DFT results

compound & space group & theory & result \\
\hline
orthorhombic Rb2BiF5 & #62 & r2SCAN meta-GGA & theoretical direct gap Eg^dir 4.94 eV; theoretical electronic band gap Eg with SOC included 4.22 eV \\
rhombohedral Cs2AgPu3O12 & #166 & r²SCAN+U & theoretical direct gap Eg^dir 1.01 eV; theoretical electronic band gap Eg with SOC included 0.66 eV \\
CaBi2O4 & Cm & HSE06 hybrid DFT & theoretical direct gap Eg^dir 2.95 eV; theoretical electronic band gap Eg with SOC included 2.13 eV; theoretical minimum direct band gap with spin-orbit coupling 2.39 eV \\
Mg3AsN & R-3c & HSE06 hybrid DFT & theoretical direct gap Eg^dir 2.28 eV; theoretical electronic band gap Eg with SOC included 2.23 eV \\